r2SCAN, static, by perturbation theory predicts that HgRb₆Se₄ (space group P6₃mc) has a powder d_eff in the static limit of 2.17 pm/V and a static-limit second-order nonlinear coefficient d for identical polarisations at the optimum orientation of 5.30 pm/V.